Computed values

crystal	space group	method	result
LiTlF4	I41/a	DFT-r2SCAN	theoretical density 6.75 g/cm^3; decomposition energy (negative if stable) -34 meV per atom; cohesive energy (E$_{coh}$) 3.60 eV/atom
perovskite RbCuF$_3$	I4/mcm	DFT-r2SCAN	volume 14.2 Å³ per atom
tantalum iridium germanide (TaIr$_2$Ge$_2$)	Pnnm	DFT-r2SCAN	volume 15.7 Å³ per atom
Al$_2$Si$_2$O$_7$	P$\bar{3}$1m	DFT-r2SCAN	B$_0$ 183 GPa